Computed values

With rev-vdW-DF2, we obtain for the reaction SiFCH3* → SiCH3* + F* on Si-terminated tetragonal MoSi2(112) a breaking Si-F bond distance at the TS of 1.86 Å, an imaginary frequency of the transition state (magnitude, rigid slab) of 161 cm⁻¹, a transition-state net Bader charge of the adsorbate of -0.25 e and a ZPE correction to Ea,fwd of -0.03 eV.